Simulation summary

Crystal & Space group & Functional & Volume [Å³/atom] \\
\hline
C$_{8}$H$_{3}$BrS$_{3}$ & P2$_{1}$/c, No. 14 & r2SCAN+rVV10 & 14 \\
Ca$_{6}$MgAg$_{5}$ & P2/m, No. 10 & DFT (r2SCAN) & 26 \\
BaSnS$_{3}$ & C2/c, No. 15 & r2SCAN+rVV10 & 26 \\
NiZnSi & Pnma, No. 62 & DFT (r2SCAN) & 13 \\